Simulation summary

Crystal & Space group & System & Method & Full-matrix-element hole mobility [cm²/Vs] \\
\hline
ordered Cd$_{0.5}$Zn$_{0.5}$SiAs$_2$ & I-4 & carriers: holes & full matrix elements in PBEsol, on HSE06's bands & 370 \\